Computed values

DFT (PBEsol) run on rhombohedral F2 Fr1 K1 (R-3m), -3.6% biaxial strain parallel to (0001), zero out-of-plane strain finished: lowest optical phonon at the zone centre (negative if imaginary) = 71.72 cm⁻¹, mean electronic relative permittivity = 2.511, long-wavelength refractive index (mean over directions) = 1.585, birefringence (extraordinary less ordinary index) = -0.046
PET-OMat-S (machine-learned potential) run on tetragonal Cd3 Te5 Zn2 (I-4m2) finished: lowest optical phonon at the zone centre (negative if imaginary) = 31.41 cm⁻¹
HSE06 hybrid DFT run on CaBi2S3O (Cm) finished: lowest optical phonon at the zone centre (negative if imaginary) = -67.15 cm⁻¹
r²SCAN+D3(BJ) run on TaNbPt2S6Se2 (Cm), -3% biaxial strain in the (001) plane finished: lowest optical phonon at the zone centre (negative if imaginary) = 66.28 cm⁻¹
PET-OMAD-S+D3(BJ) (machine-learned potential) run on tetragonal As1 Ga1 S4 (I-4) (remark: doubtful: it relaxed to a cell whose proportions differ from the given one's by over 8%) finished: lowest optical phonon at the zone centre (negative if imaginary) = 89.89 cm⁻¹
r²SCAN+D3(BJ) run on monoclinic As1 In3 S2 Se4 (Cm), using the Sb3AsS2Se4 cell parameters finished: lowest optical phonon at the zone centre (negative if imaginary) = -80.46 cm⁻¹
r2SCAN meta-GGA run on Lu5YO9 (P31m) finished: lowest optical phonon at the zone centre (negative if imaginary) = 78.67 cm⁻¹, mean lattice thermal conductivity at 300 K = 3.333 W/(m K), lattice thermal conductivity across the c axis at 300 K = 3.586 W/(m K), lattice thermal conductivity along the c axis at 300 K = 2.826 W/(m K), mean lattice thermal conductivity at 300 K with a single isotope of each element = 3.335 W/(m K)
HSE06 hybrid DFT run on rhombohedral Ag2 Cl6 Pb1 Sr1 (R-3), -0.75% [1-100] uniaxial strain finished: lowest optical phonon at the zone centre (negative if imaginary) = 15.92 cm⁻¹
WC run on tetragonal Cu1 F1 Se1 Sr1 (P4/nmm), +2% [110] uniaxial strain finished: lowest optical phonon at the zone centre (negative if imaginary) = 40.93 cm⁻¹
r2SCAN meta-GGA run on monoclinic Cu1 Ge1 P3 Si1 (Cm) finished: lowest optical phonon at the zone centre (negative if imaginary) = 89.01 cm⁻¹, mean lattice thermal conductivity at 300 K = 29.86 W/(m K), mean lattice thermal conductivity at 300 K with a single isotope of each element = 30.69 W/(m K)
DFT (PBEsol) run on Sr3CaBr8 (I4/mmm) finished: lowest optical phonon at the zone centre (negative if imaginary) = 14.42 cm⁻¹
r2SCAN meta-GGA run on tetragonal Cs1 Li1 Se2 Zn1 (I-4m2), using the CsLiZnS2 cell parameters finished: lowest optical phonon at the zone centre (negative if imaginary) = 79.14 cm⁻¹, mean electronic relative permittivity = 4.960, long-wavelength refractive index (mean over directions) = 2.227, birefringence (extraordinary less ordinary index) = -0.110
HISS run on Ni2B (I4/mcm), -2.4% uniaxial strain along [001] finished: lowest optical phonon at the zone centre (negative if imaginary) = 144.8 cm⁻¹
PET-OMAD-S+D3(BJ) (machine-learned potential) run on K4ZnSb2 (R-3m), +2% biaxial strain in the (10-10) plane, other dimensions held finished: lowest optical phonon at the zone centre (negative if imaginary) = 23.09 cm⁻¹
PBE0 run on orthorhombic zinc germanate (Cmmm), using the Zn2SnO4 cell parameters finished: lowest optical phonon at the zone centre (negative if imaginary) = -120.6 cm⁻¹
r2SCAN meta-GGA run on delafossite silver gallium oxide (R-3m), uniaxial ε_[11-20] = +2%, ε_⊥ = 0 finished: lowest optical phonon at the zone centre (negative if imaginary) = 81.86 cm⁻¹
r2SCAN meta-GGA run on tetragonal Al1 Cu1 S4 Sn1 (I-4) finished: lowest optical phonon at the zone centre (negative if imaginary) = 85.35 cm⁻¹
HSE06+D3(BJ) run on WTiS2Se2 (P-6m2) finished: lowest optical phonon at the zone centre (negative if imaginary) = 30.42 cm⁻¹
r2SCAN meta-GGA run on cubic Pt1 Si1 Ti1 (F-43m), (001) plane strained biaxially by +1% finished: lowest optical phonon at the zone centre (negative if imaginary) = 251.4 cm⁻¹, mean lattice thermal conductivity at 300 K = 26.91 W/(m K), lattice thermal conductivity across the c axis at 300 K = 26.50 W/(m K), lattice thermal conductivity along the c axis at 300 K = 27.71 W/(m K), mean lattice thermal conductivity at 300 K with a single isotope of each element = 28.13 W/(m K)
DFT (PBEsol) run on hexagonal Cu2 La1 Ni3 (P6/mmm), (0001) plane strained biaxially by -2.4% finished: lowest optical phonon at the zone centre (negative if imaginary) = 49.57 cm⁻¹
PET-OMat-S (machine-learned potential) run on TiSiC2 (R3m) finished: lowest optical phonon at the zone centre (negative if imaginary) = 151.2 cm⁻¹
PET-OMat-S (machine-learned potential) run on tetragonal Al1 As4 In3 (I-42m) finished: lowest optical phonon at the zone centre (negative if imaginary) = 57.17 cm⁻¹, mean lattice thermal conductivity at 300 K = 13.81 W/(m K), lattice thermal conductivity across the c axis at 300 K = 14.30 W/(m K), lattice thermal conductivity along the c axis at 300 K = 12.84 W/(m K), mean lattice thermal conductivity at 300 K with a single isotope of each element = 13.83 W/(m K)
PET-OMAD-S (machine-learned potential) run on orthorhombic Cd1 Hg1 S3 Zn1 (Imm2) finished: lowest optical phonon at the zone centre (negative if imaginary) = 31.33 cm⁻¹, mean lattice thermal conductivity at 300 K = 2.259 W/(m K), mean lattice thermal conductivity at 300 K with a single isotope of each element = 2.306 W/(m K)
HISS run on tetragonal Hf5 Mg1 (P4/mmm) finished: lowest optical phonon at the zone centre (negative if imaginary) = 60.21 cm⁻¹